DFT results

AlGaInSb3 (Imm2) (-2% biaxial strain in the (100) plane) was studied in DFT-PBE, where its E_strain equals 7.440 meV/atom and its avg. in-plane stress (+ = tension) equals -1.875 GPa.
Within DFT-PBE, VTa3O10 (Pm) (+1% biaxial strain in the (001) plane) is found to have an E_strain of 1.833 meV/atom and an avg. in-plane stress (+ = tension) of 2.325 GPa.
Within DFT (r2SCAN), LaRbS2 (R-3m) (+2.4% biaxial strain in the (10-10) plane, other dimensions held) is found to have an E_strain of 9.695 meV/atom and an avg. in-plane stress (+ = tension) of 1.977 GPa.
Within DFT-PBE, AlInPSb (Pmm2) (+4.5% shear strain between [010] and [100]) is found to have an E_strain of 3.625 meV/atom and a shear stress component of 0.927 GPa.